RPBE//rev-vdW-DF2 run on CH2CCHCHCHCHCC dissociation into CH2CCHCH and CHCHCC on the Si-terminated (011) surface of PtSi (lattice axes b < a < c) (remark: a much lower path may exist) finished: activation energy from the adsorbed reactant = 2.44 eV
RPBE//rev-vdW-DF2 run on CH3Cl* dissociation to CH3* + Cl* on the CoSi2(110) surface exposing both Co and Si finished: activation energy from the adsorbed reactant = 1.22 eV, transition-state energy relative to the gas-phase reactant = 1.19 eV
RPBE//rev-vdW-DF2 run on the reaction SiCl3F* → SiCl3* + F* on Ru/Si-terminated CsCl-type RuSi(110) (remark: the path may rise further; only an estimate, as no saddle converged; the reactant is unbound in this method, so this means little) finished: activation energy from the adsorbed reactant = 1.32 eV
r2SCAN+rVV10//rev-vdW-DF2 run on reaction Ru(CH2)Cp(CO)2* → RuCp(CO)2* + CH2* on Ru(0001) (remark: the same calculation in rev-vdW-DF2 missed its lab check) finished: activation energy from the adsorbed reactant = 0.05 eV